Simulation summary

Cr2 Cu1 S2 Te2 in Cm, #8, (100) biaxial strain, ε = -2.25% by r²SCAN → N(E) within ~0.4 eV of E<sub>F</sub> 0.267 states/eV per atom, spin polarization P close to the Fermi level 40.17 %, largest on-site spin moment 3.020 Bohr magnetons
Cr1 N1 in P6<sub>3</sub>mc, #186 by r²SCAN → N(E) within ~0.4 eV of E<sub>F</sub> 0.596 states/eV per atom
Ge2 Pt1 in Pnnm, #58 by GGA-PBEsol → N(E) within ~0.4 eV of E<sub>F</sub> 0.353 states/eV per atom
B2 Mn1 Nb1 in Amm2, #38, AFM, alternating (100) planes by GGA-PBE → N(E) within ~0.4 eV of E<sub>F</sub> 0.532 states/eV per atom, largest on-site spin moment 1.720 Bohr magnetons, E − E<sub>FM</sub> (FM-initialized reference) -8.90 meV per Mn atom
Cd1 Mn1 S1 Se1 in R3m, #160, (0001) biaxial strain, ε = +1% by GGA-PBEsol → N(E) within ~0.4 eV of E<sub>F</sub> 0.157 states/eV per atom, largest on-site spin moment 4.156 Bohr magnetons, energy relative to the unstrained structure 1.298 meV per atom, mean biaxial stress (tension positive) 1.139 GPa
Mo2 Re1 S8 W1 in Imm2, #44 by PBE+D3(BJ) → N(E) within ~0.4 eV of E<sub>F</sub> 0.239 states/eV per atom
B7 In1 N8 in Imm2, #44 by DFT-LDA → N(E) within ~0.4 eV of E<sub>F</sub> 0.048 states/eV per atom
Co4 Fe7 Ni3 in P4/mmm, #123 by r²SCAN+rVV10 → N(E) within ~0.4 eV of E<sub>F</sub> 0.785 states/eV per atom, spin polarization P close to the Fermi level -66.49 %, largest on-site spin moment 3.050 Bohr magnetons
PdNi7Ge4Si4 in Pm, -0.8% uniaxial strain along [001] by r²SCAN → N(E) within ~0.4 eV of E<sub>F</sub> 0.281 states/eV per atom, energy relative to the unstrained structure 0.315 meV per atom, uniaxial tensile stress (negative in compression) -1.014 GPa
C3 N3 Nb2 Ti4 in Pm, #6, (001) biaxial strain, ε = +1.6% by MS2 → N(E) within ~0.4 eV of E<sub>F</sub> 0.322 states/eV per atom
Hf5 N6 Zr1 in P2/m, #10, uniaxial ε_[010] = +1%, ε<sub>⊥</sub> = 0 by GGA-PBEsol → N(E) within ~0.4 eV of E<sub>F</sub> 0.301 states/eV per atom, energy relative to the unstrained structure 1.653 meV per atom, uniaxial tensile stress (negative in compression) 4.753 GPa
O2 V1 in Pmc2<sub>1</sub>, #26, same cell size and shape as MnO<sub>2</sub> by revTPSS → N(E) within ~0.4 eV of E<sub>F</sub> 0.617 states/eV per atom, largest on-site spin moment 0.759 Bohr magnetons
Mn4 O6 Pb1 Sr1 in Cmmm, #65 by GGA-PBE → N(E) within ~0.4 eV of E<sub>F</sub> 0.359 states/eV per atom, spin polarization P close to the Fermi level -9.41 %, largest on-site spin moment 3.601 Bohr magnetons
Mo1 S8 V1 W2 in P3m1, #156, same cell size and shape as TaW<sub>2</sub>MoS<sub>8</sub> by PBE+D3(BJ) → N(E) within ~0.4 eV of E<sub>F</sub> 0.149 states/eV per atom, spin polarization P close to the Fermi level -26.62 %, largest on-site spin moment 0.747 Bohr magnetons
C4 Mo3 W1 in P6<sub>3</sub>/mmc, #194, (0001) biaxial strain, ε = +1.2% by DFT-LDA → N(E) within ~0.4 eV of E<sub>F</sub> 0.348 states/eV per atom, energy relative to the unstrained structure 6.505 meV per atom, mean biaxial stress (tension positive) 8.261 GPa
Fe2 Mo1 in P6<sub>3</sub>/mmc, #194 by GGA-PBEsol (remark: doubtful) → N(E) within ~0.4 eV of E<sub>F</sub> 1.229 states/eV per atom, largest on-site spin moment 1.018 Bohr magnetons
Co1 Ni1 Ru2 Si8 in P2/m, #10 by r²SCAN+rVV10 → N(E) within ~0.4 eV of E<sub>F</sub> 0.364 states/eV per atom
Ti3MoAl8 in Imm2, -3% biaxial strain in the (001) plane by GGA-PBEsol → N(E) within ~0.4 eV of E<sub>F</sub> 0.521 states/eV per atom, energy relative to the unstrained structure 21.86 meV per atom, mean biaxial stress (tension positive) -7.983 GPa
C2 Ge1 Sn3 in Cm, #8 by DFT-LDA → N(E) within ~0.4 eV of E<sub>F</sub> 0.146 states/eV per atom
Co1 Mn1 Pt1 in I4mm, #107, (100) biaxial strain, ε = +0.5% by GGA-PBEsol → N(E) within ~0.4 eV of E<sub>F</sub> 1.189 states/eV per atom, largest on-site spin moment 2.864 Bohr magnetons, energy relative to the unstrained structure -0.123 meV per atom, mean biaxial stress (tension positive) -0.117 GPa
Mg3Cu2O4Cl2 in I4/mmm by GGA-PBEsol (remark: doubtful: it relaxed to a cell whose proportions differ from the given one's by over 8%) → N(E) within ~0.4 eV of E<sub>F</sub> 0.147 states/eV per atom
Si1 Zr1 in Cmcm, #63 by r²SCAN → N(E) within ~0.4 eV of E<sub>F</sub> 0.337 states/eV per atom
Cu1 Ir1 Mn2 in Pmmm, #47, uniaxial ε_[100] = +2.4%, ε<sub>⊥</sub> = 0 by GGA-PBE → N(E) within ~0.4 eV of E<sub>F</sub> 0.683 states/eV per atom, largest on-site spin moment 3.095 Bohr magnetons, energy relative to the unstrained structure 6.251 meV per atom, uniaxial tensile stress (negative in compression) 6.315 GPa
SnGeSi4As8 in Pm by r²SCAN+D3(BJ) → N(E) within ~0.4 eV of E<sub>F</sub> 0.243 states/eV per atom
Pt3 S1 Se7 Ti1 in P3m1, #156, (11-20) biaxial strain, ε<sub>∥</sub> = +2.4%, ε<sub>⊥</sub> = 0 by PBE+D3(BJ) (remark: doubtful) → N(E) within ~0.4 eV of E<sub>F</sub> 0.291 states/eV per atom
NbWCN in Pmn21 by GGA-PBE → N(E) within ~0.4 eV of E<sub>F</sub> 0.136 states/eV per atom
Al5 Cu1 in P-3m1, #164, same cell size and shape as TiAl<sub>5</sub> by GGA-PBEsol → N(E) within ~0.4 eV of E<sub>F</sub> 0.382 states/eV per atom
B6 Mo5 in Cmmm, #65 by LDA (VWN) → N(E) within ~0.4 eV of E<sub>F</sub> 0.399 states/eV per atom
Mo2 Nb1 Se8 W1 in P-6m2, #187, -1.5% strain applied along the [1-100] axis by GFN1-xTB (tight binding) (remark: doubtful: it relaxed to a cell whose proportions differ from the given one's by over 8%) → N(E) within ~0.4 eV of E<sub>F</sub> 0.345 states/eV per atom, energy relative to the unstrained structure 1.647 meV per atom, uniaxial tensile stress (negative in compression) -1.950 GPa
Ge2 Ru1 in Cmce, #64 by r²SCAN → N(E) within ~0.4 eV of E<sub>F</sub> 0.552 states/eV per atom
WMo2VSe8 in Pm by PBE+D3(BJ) → N(E) within ~0.4 eV of E<sub>F</sub> 0.358 states/eV per atom
Ni1 Se2 in Pa-3, #205, (111) biaxial strain, ε = +3% by DFT-LDA → N(E) within ~0.4 eV of E<sub>F</sub> 0.633 states/eV per atom